First-principles data

We ran r2SCAN ΔSCF on r2SCAN+rVV10 geometries on a surface Hf atom (bonded to 6 O, and to S of the adsorbate; 1.8 Å below the adsorbate-free surface's top heavy atom) beside intact adsorbed PhSH on hydroxyl-covered monoclinic HfO2(-111) with OH densities of 2.3 nm⁻² (terminal) and 2.3 nm⁻² (bridging) (adsorbed at a surface density of 0.76 × 10¹⁴ per cm²) (remark: its lab check passed, but had no case like this; less sure for a transition metal in a compound) and found that its XPS chemical shift of Hf 4f7/2 from the substrate component is 0.04 eV, its initial-state component of the Hf 4f7/2 binding energy shift with respect to the substrate line is 0.07 eV and its relaxation contribution to the Hf 4f7/2 chemical shift with respect to the substrate peak is -0.03 eV.